hybrid DFT (HSE06) predicts that oxygen vacancy with 2 incorporated hydrogen atoms near the interface of amorphous Al2O3 on amorphous InGa3Zn2O8 (in the amorphous InGa3Zn2O8, 2.6 Å away from interface 1) (remark: one site in one model; one charge is only metastable; the glass itself may hold the carrier; the passivant doesn't stay bonded at the defect; includes a wider rearrangement of the stack; an unsure charge correction; its depth differs with its charge; this method missed its lab check) has a transition level above valence band of amorphous InGa3Zn2O8 (+4/+3) of 3.07 eV.
HISS gives V_O–N complex near the a-HfO2/a-InGa3Zn2O8 interface (in the amorphous HfO2, 5.8 Å away from interface 1) (remark: one site in one model; a metastable level in HSE06; the same calculation in HSE06 missed its lab check) a transition level above valence band of amorphous InGa3Zn2O8 (0/-1) of 3.14 eV.